{"compound": "zinc-blende ZnS", "system": "V_S-H_i associate, charge state -1", "method": "r²SCAN", "remark": "such values missed their lab check, which had only other elements", "initial-state Zn 2p core-level binding-energy shift relative to the perfect crystal, averaged over 2 atoms 3.9 Å from the defect center [eV]": -0.30, "initial-state S 2p core-level binding-energy shift relative to the perfect crystal, averaged over 4 atoms 4.3 Å from the defect center [eV]": -0.60}